Task: estimate the r2SCAN meta-GGA result for Sr3BiO3Cl3 (Pnma).
Answer: elastic stiffness C11 85.6 GPa, elastic stiffness C12 31.6 GPa, elastic stiffness C13 18.3 GPa, elastic stiffness C22 89.1 GPa, elastic stiffness C23 24.5 GPa and elastic stiffness C33 34.8 GPa

Task: estimate the r2SCAN meta-GGA result for tetragonal Zr6CoPd (I4/mmm, No. 139).
Answer: elastic stiffness C11 163 GPa, elastic stiffness C12 89.1 GPa, elastic stiffness C13 89.3 GPa, elastic stiffness C33 132 GPa, elastic stiffness C44 65.4 GPa and elastic stiffness C66 59.0 GPa

Task: estimate the r2SCAN+rVV10 result for monoclinic Ba7B4S13 (C2/c, No. 15).
Answer: elastic stiffness C44 18.6 GPa, elastic stiffness C55 23.3 GPa, elastic stiffness C66 17.4 GPa, elastic stiffness C15 -2.1 GPa, elastic stiffness C25 -1.4 GPa and elastic stiffness C35 0.4 GPa

Q: What does r2SCAN+U give for monoclinic Co6OF11 (Cm, No. 8)?
A: The elastic stiffness C11 is 206 GPa, the elastic stiffness C12 is 60.5 GPa, the elastic stiffness C13 is 114 GPa, the elastic stiffness C22 is 207 GPa, the elastic stiffness C23 is 62.1 GPa and the elastic stiffness C33 is 202 GPa.

Task: estimate the r2SCAN meta-GGA result for Ti2Ni3Si (P63/mmc).
Answer: elastic stiffness C11 358 GPa, elastic stiffness C12 101 GPa, elastic stiffness C13 123 GPa, elastic stiffness C33 371 GPa and elastic stiffness C44 87.7 GPa

Q: What does r2SCAN+rVV10 give for C5H3N2S2 (P21)?
A: The elastic stiffness C46 is 0.9 GPa.

Task: estimate the r2SCAN+U+rVV10 result for monoclinic Co3CrO8 (C2/m, No. 12).
Answer: elastic stiffness C44 90.7 GPa, elastic stiffness C55 41.9 GPa, elastic stiffness C66 26.1 GPa, elastic stiffness C15 9.1 GPa, elastic stiffness C25 37.6 GPa and elastic stiffness C35 80.4 GPa

Task: estimate the r2SCAN meta-GGA result for orthorhombic Lu2AlSi2 (Immm, No. 71).
Answer: elastic stiffness C44 70.0 GPa, elastic stiffness C55 94.7 GPa and elastic stiffness C66 69.2 GPa

Task: estimate the r2SCAN meta-GGA result for TiSn3O8 (Immm).
Answer: elastic stiffness C11 447 GPa, elastic stiffness C12 156 GPa, elastic stiffness C13 153 GPa, elastic stiffness C22 439 GPa, elastic stiffness C23 12.8 GPa and elastic stiffness C33 427 GPa

Q: What does r2SCAN+rVV10 give for α-Bi2O2(SeO3) (Aem2)?
A: The elastic stiffness C11 is 71.3 GPa, the elastic stiffness C12 is 31.6 GPa, the elastic stiffness C13 is 30.9 GPa, the elastic stiffness C22 is 89.6 GPa, the elastic stiffness C23 is 35.1 GPa and the elastic stiffness C33 is 109 GPa.

Q: What does r2SCAN meta-GGA give for LaRuIr2Al4 (R-3m)?
A: The elastic stiffness C11 is 278 GPa, the elastic stiffness C12 is 106 GPa, the elastic stiffness C13 is 70.8 GPa, the elastic stiffness C33 is 172 GPa, the elastic stiffness C44 is 68.0 GPa and the elastic stiffness C14 is -28.5 GPa.

Task: estimate the r2SCAN+rVV10 result for Cu2HgSnTeSe3 (Cm).
Answer: elastic stiffness C11 94.9 GPa, elastic stiffness C12 34.1 GPa, elastic stiffness C13 51.8 GPa, elastic stiffness C22 92.1 GPa, elastic stiffness C23 52.2 GPa and elastic stiffness C33 76.4 GPa

Q: What does r2SCAN meta-GGA give for tetragonal MnPdCu2 (P4/mmm, No. 123)?
A: The elastic stiffness C11 is 209 GPa, the elastic stiffness C12 is 124 GPa, the elastic stiffness C13 is 124 GPa, the elastic stiffness C33 is 193 GPa, the elastic stiffness C44 is 96.7 GPa and the elastic stiffness C66 is 80.9 GPa.

Task: estimate the r2SCAN+rVV10 result for monoclinic Sr2ZnBiAs (P21/m, No. 11).
Answer: elastic stiffness C44 25.1 GPa, elastic stiffness C55 10.8 GPa, elastic stiffness C66 21.8 GPa, elastic stiffness C15 7.2 GPa, elastic stiffness C25 -1.3 GPa and elastic stiffness C35 0.0 GPa

Task: estimate the r2SCAN meta-GGA result for tetragonal NbPt6Zn (P4/mmm, No. 123).
Answer: elastic stiffness C11 346 GPa, elastic stiffness C12 195 GPa, elastic stiffness C13 207 GPa, elastic stiffness C33 338 GPa, elastic stiffness C44 117 GPa and elastic stiffness C66 115 GPa

Q: What does r2SCAN+U give for quadruple perovskite CaCu3Mn4O12 (Im-3, No. 204)?
A: The elastic stiffness C11 is 431 GPa, the elastic stiffness C12 is 115 GPa and the elastic stiffness C44 is 117 GPa.